DFT results

Si (elemental silicon), In_Si–In_Si complex, charge -1, spin 1/2, about D3d symmetry, nucleus: Si with 3 Si at 2.33 to 2.34 Å and 1 In at 2.51 Å, 2.51 Å from the atom with the most spin, mean of 6 alike | DD-PBE0 on HSE06 geometries | integrated spin magnetization in the atom's Voronoi volume: 0.031 electrons
alpha-quartz SiO2 [P3221], Cu on Si's site, charge 0, spin 3/2, about C2 symmetry, nucleus: Si with 4 O at 1.61 Å, 5.84 Å from the atom with the most spin, mean of 2 alike | DD-PBE0 on HSE06 geometries | integrated spin magnetization in the atom's Voronoi volume: 0.001 electrons
zinc-blende Si₀.₅Ge₀.₅ [F-43m], B_Ge–V_Si complex, an ordered alloy, charge 0, spin 1/2, about Cs symmetry, nucleus: Ge with 4 Si at 2.40 to 2.41 Å, 3.95 Å from the atom with the most spin, mean of 2 alike | DD-PBE0 on HSE06 geometries | integrated spin magnetization in the atom's Voronoi volume: 0.034 electrons
4H-carborundum [P6₃mc], O_C–O_C complex, 4H polytype, charge +1, spin 1/2, on the hexagonal site of C and the hexagonal site of C, about C1 symmetry, nucleus: Si with 3 C at 1.86 to 1.93 Å and 1 Si at 2.36 Å, 3.25 Å from the atom with the most spin | HSE06 hybrid DFT (remark: this charge is never the stable one) | integrated spin magnetization in the atom's Voronoi volume: 0.039 electrons | integrated s spin density inside the atomic PAW sphere: -0.004 electrons | spin-up minus spin-down p occupation in the atom's PAW sphere: -0.005 electrons | d-projected spin magnetization within the atom's PAW sphere: 0.010 electrons
β-trisilicon tetranitride, point defect Sb_N, charge +1, spin 1/2, on the N site with 3 Si at a mean 1.74 Å, about Cs symmetry, nucleus: Si with 4 N at 1.68 to 1.96 Å, 2.61 Å from the atom with the most spin | HSE06 hybrid DFT (remark: this charge is never the stable one) | integrated spin magnetization in the atom's Voronoi volume: 0.141 electrons | integrated s spin density inside the atomic PAW sphere: 0.001 electrons | spin-up minus spin-down p occupation in the atom's PAW sphere: 0.026 electrons | d-projected spin magnetization within the atom's PAW sphere: 0.021 electrons
monoclinic hafnium dioxide [P2₁/c], F_O–Fᵢ complex, charge -1, spin 1/2, on the O site with 3 Hf at a mean 2.08 Å, about C1 symmetry, nucleus: Hf with 7 O at 2.04 to 2.21 Å, 4.06 Å from the atom with the most spin | PBEsol on HSE06 geometries | integrated spin magnetization in the atom's Voronoi volume: 0.023 electrons
HfSiO4 [I41/amd], vacancy of Si, charge 0, spin 1, about C1 symmetry, nucleus: Hf with 8 O at 2.01 to 2.39 Å, 3.32 Å from the atom with the most spin | HSE06 hybrid DFT (remark: a lower, rearranged state exists; the state is in doubt) | integrated spin magnetization in the atom's Voronoi volume: 0.009 electrons | spin-up minus spin-down p occupation in the atom's PAW sphere: 0.001 electrons | d-projected spin magnetization within the atom's PAW sphere: 0.004 electrons